Calculated properties

Within a mean-field microkinetic model on rev-vdW-DF2 (worse than guessing on published processes), thermal ALD of Rh on Rh(100) from RhCp(CO)2, then H2 (doses: 10 Pa for 2 s then 100 Pa for 10 s, with 5 s purges) (remark: this model missed its lab check; the precursor already loosens a ligand as it lands; the model has no sink for the precursor's carbon, so any that stays limits growth; self-limited growth) is found to have a net Rh growth per cycle (400 °C) of 1.7 atoms/nm².